First-principles data

Crystal & Space group & Functional & Remark & Enthalpy of formation [eV atom⁻¹] \\
\hline
In2PAs & R3m, rhombohedral & revPBE+D3(BJ) & doubtful: it includes the strain energy of another functional's geometry & -0.1 \\
Mo5W3N8 & P-3m1, trigonal & PBEsol & - & -0.6 \\
HgCsBr3 & P63mc, hexagonal & LDA & doubtful: it includes the strain energy of another functional's geometry & -1.3 \\
Co6Fe6Mn5Er2 & R-3m, rhombohedral & PBE & - & 0.0 \\
MnNiP2S6 & C2 & vdW-DF-C09 & doubtful: it includes the strain energy of another functional's geometry & -0.4 \\
Mo2W2SeTe7 & Pm, monoclinic & rSCAN & doubtful: it includes the strain energy of another functional's geometry & -0.3 \\
AlGaS3 & R-3, rhombohedral & PBE & - & -0.8 \\
In2Hf4CN & P-3m1, trigonal & PBEsol & - & -1.0 \\
NiAs-type chromium(II) telluride & P63/mmc, hexagonal & PBE & not the ground state & 0.0 \\
HfPd6Ge3Si3 & P-6m2 & PBEsol & - & -0.4 \\
AlGa3P2As2 & I212121, orthorhombic & PBEsol & - & -0.4 \\
CdMnPI & P3m1, trigonal & PET-OMat-S (machine-learned potential) & - & -0.1 \\